Crystal; Symmetry; System; Functional; Remark; Result
CaP4O11; Cmce, #64; gadolinium substituting for calcium, at the allowed chemical potentials that minimize its formation energy; r2SCAN with HSE06 band edges; further charges may be stable; formation energy at the VBM for charge state +1 -3.08 eV
YScPdAu; Amm2; 197Au Mössbauer spectrum; DFT (r2SCAN); -; "quadrupole splitting ΔE_Q of Au 2.29 mm/s; zz component of the Au electric-field-gradient tensor in its principal axis system 20.8 ×10²¹ V/m²; asymmetry parameter of the electric field gradient at Au 0.48"
ZnRhF5; C2/c, #15; indium substituting for zinc, at the allowed chemical potentials that minimize its formation energy; r2SCAN with HSE06 band edges; further charges may be stable; formation energy ΔE_f with the Fermi level at the center of the bandgap 0.11 eV
ordered Cd0.5Zn0.5O; Pna21, #33; hydrogen interstitial, at the allowed chemical potentials that minimize its formation energy; r2SCAN with HSE06 band edges; -; formation energy at the VBM for charge state 0 0.55 eV
BaPdAuIn2; P4/nmm; 197Au Mössbauer spectrum; DFT (r2SCAN); -; "quadrupole splitting ΔE_Q of Au -0.38 mm/s; zz component of the Au electric-field-gradient tensor in its principal axis system -3.58 ×10²¹ V/m²; asymmetry parameter of the electric field gradient at Au 0.00"
Cu2HgSiTe2S2; C2, #5; -; GW (G0W0 from r2SCAN); -; "calculated direct band gap 0.96 eV; calculated band gap with SOC 0.92 eV; calculated direct gap E_g,dir with spin-orbit coupling included 0.92 eV"
HfOS; P213; interstitial O; r2SCAN with HSE06 band edges; -; PL band maximum ħω_max for radiative capture of a VBM hole in charge state -2 1.08 eV
CaIrAl6; P4/mmm; 193Ir Mössbauer spectrum; DFT (r2SCAN); -; "quadrupole splitting ΔE_Q of Ir 0.99 mm/s; zz component of the Ir electric-field-gradient tensor in its principal axis system 6.44 ×10²¹ V/m²; asymmetry parameter of the electric field gradient at Ir 0.00"
Y6AuTe3S2; C2/m; 197Au Mössbauer spectrum; r2SCAN+rVV10; -; quadrupole splitting ΔE_Q of Au -0.42 mm/s
Zn4P6N12Te; I-43m, #217; mobile holes (h⁺); HSE06 + SOC; -; "Seebeck coefficient at 600 K and a carrier concentration of 1e+18 cm⁻³ 798 μV/K; Seebeck coefficient at 600 K and a carrier concentration of 1e+19 cm⁻³ 599 μV/K; Seebeck coefficient at 600 K and a carrier concentration of 1e+20 cm⁻³ 401 μV/K; Seebeck coefficient at 600 K and a carrier concentration of 1e+21 cm⁻³ 200 μV/K"
ordered Hf0.5Ti0.5O2; P-1, #2; vanadium substituting for hafnium, at the allowed chemical potentials that minimize its formation energy; r2SCAN with HSE06 band edges; further charges may be stable; "formation energy at the VBM for charge state +1 -1.71 eV; formation energy at the VBM for charge state 0 0.81 eV; formation energy at the VBM for charge state -1 3.76 eV; formation energy at the VBM for charge state -2 7.76 eV"
Ce2CdO2Se2; P42/nmc, #137; -; DFT (r2SCAN); -; calculated direct band gap 0.45 eV